rVV10 gives Ge3S5Se (Cm) ((001) biaxial strain, ε_∥ = +3%, ε_⊥ = 0) a strain energy of 10.95 meV atom⁻¹ and an average in-plane stress (tensile positive) of 2.547 GPa. SevenNet-l3i5 (machine-learned potential) predicts that rhombohedral Sb (R-3m) (+1% biaxial strain in the (11-20) plane) has a strain energy of 1.202 meV atom⁻¹ and an average in-plane stress (tensile positive) of 0.593 GPa. optB88-vdW predicts that Mo3WSe4Te4 (P3m1) (+3.38% [1-100]/[11-20] shear strain) has a strain energy of 4.577 meV atom⁻¹ and a shear stress of 1.754 GPa. r2SCAN predicts that stannite-type ZnCu2GeS4 (-0.5% biaxial strain parallel to (001)) has a strain energy of 0.292 meV atom⁻¹ and an average in-plane stress (tensile positive) of -0.514 GPa. r2SCAN predicts that SnCdMgS3 (P3m1) ((11-20) biaxial strain, ε_∥ = +1%, ε_⊥ = 0) has a strain energy of 2.170 meV atom⁻¹ and an average in-plane stress (tensile positive) of 1.616 GPa. PET-OMAD-S+D3(BJ) (machine-learned potential) gives HgNa2O2 (I4/mmm) (uniaxially strained by -0.5% along [100]) a strain energy of 0.090 meV atom⁻¹ and a uniaxial tensile stress (negative in compression) of -0.376 GPa. PET-OMat-S (machine-learned potential) predicts that NaGeO6I (P312) (-3% biaxial strain in the (0001) plane, other dimensions held) has a strain energy of 23.56 meV atom⁻¹ and an average in-plane stress (tensile positive) of -10.12 GPa. PBEsol gives NaLiAg2HfS4 (P-42m) (-1% biaxial strain in the (001) plane) a strain energy of 1.227 meV atom⁻¹ and an average in-plane stress (tensile positive) of -0.830 GPa. r2SCAN predicts that Zn6Au2CuNb3 (Cmmm) (-3.6% strain along [010], no Poisson relaxation) (remark: doubtful) has a strain energy of 12.13 meV atom⁻¹. r2SCAN+D3(BJ) gives WSSe (P-3m1) (-1.6% biaxial strain parallel to (0001)) a strain energy of 8.869 meV atom⁻¹ and an average in-plane stress (tensile positive) of -4.662 GPa. SevenNet-l3i5 (machine-learned potential) predicts that ZnNaAsO4 (I-4) (uniaxially strained by +1% along [100]) has a strain energy of 0.174 meV atom⁻¹ and a uniaxial tensile stress (negative in compression) of 0.370 GPa. mBEEF gives ordered Ge0.5Si2.5C (Pmm2) (uniaxially strained by +2.4% along [100]) a strain energy of 6.442 meV atom⁻¹ and a uniaxial tensile stress (negative in compression) of 5.812 GPa. r2SCAN gives AlB2PAs2 (Imm2) (uniaxially strained by +3.6% along [010]) a strain energy of 13.82 meV atom⁻¹ and a uniaxial tensile stress (negative in compression) of 7.687 GPa. GFN1-xTB (tight binding) gives ordered In0.75Al0.25N (P-43m) ((001) biaxial strain, ε_∥ = +2%, ε_⊥ = 0) a strain energy of 6.771 meV atom⁻¹ and an average in-plane stress (tensile positive) of 3.258 GPa. PET-MAD-S 1.6 (machine-learned potential) gives Cs2Ac2SeS3 (Pm) (+1.6% uniaxial strain along [100], other dimensions held) a strain energy of 1.880 meV atom⁻¹ and a uniaxial tensile stress (negative in compression) of 1.077 GPa. PET-MAD-S 1.6 (machine-learned potential) predicts that Ga2NAs (P3m1) (-0.5% biaxial strain parallel to (0001)) has a strain energy of 0.509 meV atom⁻¹ and an average in-plane stress (tensile positive) of -0.987 GPa. PBEsol predicts that GaIn2N3 (P-3m1) (-1% biaxial strain parallel to (0001)) has a strain energy of 3.301 meV atom⁻¹ and an average in-plane stress (tensile positive) of -4.444 GPa. MACE-MPA-0 (machine-learned potential) gives NiTiGe (Pnma) (uniaxially strained by -1% along [010]) a strain energy of 0.540 meV atom⁻¹ and a uniaxial tensile stress (negative in compression) of -1.244 GPa. PET-MAD-S 1.6 (machine-learned potential) gives β-BeO (+1% strain along [001], no Poisson relaxation) a strain energy of 0.985 meV atom⁻¹ and a uniaxial tensile stress (negative in compression) of 4.489 GPa. PET-OMat-S (machine-learned potential) gives GaFe3 (Immm) (uniaxially strained by +1% along [010]) a strain energy of 0.283 meV atom⁻¹ and a uniaxial tensile stress (negative in compression) of 0.687 GPa. PBEsol gives Te2SeSO8 (Cm) (+3% biaxial strain in the (010) plane) a strain energy of 4.218 meV atom⁻¹ and an average in-plane stress (tensile positive) of 1.356 GPa. HSE06 predicts that AlBNP (Pmm2) (-2% biaxial strain parallel to (010)) (remark: doubtful) has a strain energy of 7.275 meV atom⁻¹. r2SCAN+D3(BJ)-ATM gives monoclinic Cu2GeS3 (+0.75% biaxial strain parallel to (001)) a strain energy of 1.094 meV atom⁻¹ and an average in-plane stress (tensile positive) of 1.279 GPa. PBEsol gives wurtzite BeS (P63mc) (+1% biaxial strain in the (0001) plane) a strain energy of 1.939 meV atom⁻¹ and an average in-plane stress (tensile positive) of 2.247 GPa. r2SCAN gives ZrSi2CGe2 (Imm2) (-3% biaxial strain parallel to (100)) (remark: doubtful) a strain energy of 15.16 meV atom⁻¹. OFR2 predicts that KSeO2F (P21/m) (+1.6% uniaxial strain along [100], other dimensions held) has a strain energy of 0.467 meV atom⁻¹ and a uniaxial tensile stress (negative in compression) of 0.787 GPa. WC gives CdBeSi2As4 (I-4) (-2.25% strain along [001], no Poisson relaxation) a strain energy of 3.888 meV atom⁻¹ and a uniaxial tensile stress (negative in compression) of -2.601 GPa. PET-MAD-S 1.6 (machine-learned potential) gives wurtzite MgTe (P63mc) (+1.5% biaxial strain in the (0001) plane) a strain energy of 2.928 meV atom⁻¹ and an average in-plane stress (tensile positive) of 0.907 GPa. PBEsol gives ordered Cd0.25Zn0.75Se (P-4m2) (-1.5% biaxial strain parallel to (110)) a strain energy of 2.369 meV atom⁻¹ and an average in-plane stress (tensile positive) of -1.082 GPa. r2SCAN gives ordered InP0.8Sb0.2 (Cm) (uniaxially strained by +2% along [100]) a strain energy of 3.310 meV atom⁻¹ and a uniaxial tensile stress (negative in compression) of 1.934 GPa. MACE-MPA-0 (machine-learned potential) gives NbTa2AsP2 (Amm2) (-3% strain along [001], no Poisson relaxation) a strain energy of 15.38 meV atom⁻¹ and a uniaxial tensile stress (negative in compression) of -10.81 GPa. SevenNet-0 (machine-learned potential) gives AlFeMnW (F-43m) (+1% biaxial strain parallel to (001)) a strain energy of 1.422 meV atom⁻¹ and an average in-plane stress (tensile positive) of 1.832 GPa.